{"compound": "orthorhombic CuRb3SiTe4", "space_group": "P2_12_12_1", "method": "DFT (r2SCAN)", "theoretical density [g/cc]": 4.32, "decomposition energy (negative if stable) [meV per atom]": 36, "atomization energy per atom [eV per atom]": 2.97}
{"compound": "monoclinic Rb2Si2O5 (rubidium disilicate)", "space_group": "P2_1/c", "method": "DFT (r2SCAN)", "mean atomic volume [Å^3/atom]": 17.3}
{"compound": "cubic Fe2SiO4 (iron orthosilicate)", "space_group": "Fd-3m", "system": "temperature: 300", "method": "Boltzmann equation in PET-OMat, on a structure that the potential relaxed and DFT didn't", "κC/(κP + κC) at 300 K (phonon BTE, ML potential) [%]": 5.97, "relative weight of the four-phonon channel in the scattering of phonons that carry heat, from MLIP-based Boltzmann transport at 300 K [%]": 6.0, "MFP below which phonons contribute 50% of κ_lat at 300 K (ML potential, BTE) [nm]": 33.4, "aa component of the lattice thermal conductivity tensor at 300 K (phonon Boltzmann equation, ML interatomic potential) [W/(m·K)]": 11.66, "MLIP-BTE κl ∥ b at 300 K [W/(m·K)]": 11.66, "lattice thermal conductivity along [001] at 300 K obtained by solving the BTE with MLIP force constants [W/(m·K)]": 11.66, "experimental value": "Fe2SiO4 (fayalite, Pnma): thermal conductivity = 3.16 W/(m K) (293 K), thermal conductivity = 3.5 W/(m K) (298 K, average of literature measurements, mostly 20-35 C)"}
{"compound": "SmRhIn", "space_group": "P-62m", "method": "DFT (r2SCAN)", "theoretical density [g/cc]": 9.33, "decomposition energy (negative if stable) [meV per atom]": 6, "electronic density of states at the Fermi level N(EF) [per eV per atom]": 0.66}
{"compound": "tetragonal CHB", "space_group": "P4/nmm", "method": "r²SCAN+rVV10", "mean atomic volume [Å^3/atom]": 6.9}
{"compound": "Rh3Bi2", "space_group": "R-3m", "system": "(0001) surface", "method": "DFT (r2SCAN)", "surface formation energy [J/m²]": 0.77}
{"compound": "rhombohedral Ge3Sb4Te3", "space_group": "R3m", "method": "hybrid DFT (HSE06)", "calculated bandgap energy [eV]": 0.19}
{"compound": "tetragonal zinc tin phosphide (Zn4SnP4)", "space_group": "P-4m2", "system": "temperature: 300", "method": "Boltzmann equation in r²SCAN", "mean phonon thermal conductivity at 300 K calculated with the r2SCAN functional [W/(m·K)]": 4.22, "lowest directional κL at 300 K (r2SCAN, phonon BTE) [W/(m·K)]": 3.73, "κL anisotropy (max/min) at 300 K from the r²SCAN phonon BTE": 1.20, "mean fractional phonon linewidth at T = 300 K from r²SCAN Boltzmann transport calculations [%]": 2.16, "proportion of κL due to wave-like phonon tunnelling at 300 K (Boltzmann equation, r2SCAN) [%]": 8.99}